First-principles data

[r²SCAN+D3(BJ)] ordered AlSe0.5S0.5 [P3m1], P3m1 ordering, 0% unlike pairs: density = 2.953 g/cm^3, mean nearest-neighbour distance = 2.373 Å
[DFT-PBEsol] BiTaO4 [Cmmm]: density = 8.909 g/cm^3, mean nearest-neighbour distance = 2.041 Å, a-axis length = 7.198 Å, unit-cell parameter b = 7.306 Å, unit cell dimension c = 3.218 Å, ⟨d_NN⟩ (Ta site, 6-fold coordination) = 2.014 Å [experiment: BiTaO4 (phase not stated): density 9.149 g/cm³ (from XRD lattice parameters)]
[DFT (LDA)] ordered Sc0.5Al0.5N [C2/m]: density = 4.309 g/cm^3, mean nearest-neighbour distance = 2.081 Å, a-axis length = 9.961 Å, unit-cell parameter b = 3.002 Å, unit cell dimension c = 5.223 Å, angle β between the conventional lattice vectors a and c = 99.46 °
[DFT-PBEsol] Ge4S5Se2Te [Cm]: density = 4.867 g/cm^3, mean nearest-neighbour distance = 2.456 Å, a-axis length = 11.81 Å, unit-cell parameter b = 7.106 Å, unit cell dimension c = 7.172 Å, angle β between the conventional lattice vectors a and c = 123.4 °
[DFT-PBEsol] B2 PdLi, under biaxial strain of +2% in the (001) plane: density = 7.194 g/cm^3, mean nearest-neighbour distance = 2.572 Å, shortest Li–neighbor distance in the first coordination shell = 2.572 Å, distance from Li to its farthest first-shell neighbor = 2.572 Å, lattice strain perpendicular to the (001) planes = -2.403 %
[DFT-PBEsol] Ga2ScAlO6 [P4/mmm]: density = 4.482 g/cm^3, mean nearest-neighbour distance = 1.991 Å, a-axis length = 3.823 Å, unit cell dimension c = 7.793 Å, ⟨d_NN⟩ (Ga site, 12-fold coordination) = 2.733 Å
[DFT-PBE] Pb2ZrHfO6 [Amm2]: density = 8.765 g/cm^3, mean nearest-neighbour distance = 2.113 Å, a-axis length = 8.315 Å, unit-cell parameter b = 5.897 Å, unit cell dimension c = 6.029 Å, ⟨d_NN⟩ (Hf site, 5-fold coordination) = 2.085 Å
[DFT-PBEsol] YbAl2Sb2 [P-3m1]: density = 6.285 g/cm^3, mean nearest-neighbour distance = 2.843 Å, a-axis length = 4.929 Å, unit cell dimension c = 5.908 Å, ⟨d_NN⟩ (Al site, 4-fold coordination) = 2.823 Å